DFT results

1. TaMoFe₄ in P3̄m1: GGA-PBEsol (remark: doubtful) magnetic moment per atom 0.27 μB/atom
2. IrRh₂Co₅ in C222₁: r²SCAN magnetic moment per atom 1.61 μB/atom
3. CeTeCl, slab model of the (001) surface, ~8 Å thick, outermost Te replaced by O: r²SCAN magnetic moment per atom 0.33 μB/atom
4. Co2Ni3 in I4/mmm, (110) surface, 6.9 Å film: r²SCAN magnetic moment per atom 1.21 μB/atom
5. Fe₃Co₃Pt₂ in Fmmm: N12 magnetic moment per atom 1.66 μB/atom
6. Y2Co2In in P4/mbm: PBEsol+SOC (remark: doubtful) magnetic moment per atom 0.13 μB/atom
7. Fe4Ni in R-3m, (10-11) surface, 4.2 Å film: GGA-PBEsol magnetic moment per atom 2.23 μB/atom
8. (110) Rh₂NiGe surface in Fm3̄m, 4.2 Å thick: r²SCAN magnetic moment per atom 0.53 μB/atom
9. (101) Co₃PdNi₂ surface in P4/mmm, 4.9 Å thick: vdW-DF2 magnetic moment per atom 1.20 μB/atom
10. Gd₃ScCu₁₆Ga₄ in P4̄3m: BEEF-vdW magnetic moment per atom 0.88 μB/atom
11. GdNbO4 in I41/a, (001) surface, 5.5 Å film: r²SCAN magnetic moment per atom 1.17 μB/atom
12. HfZrVS₆ in R3: r2SCAN+D3(BJ) magnetic moment per atom 0.11 μB/atom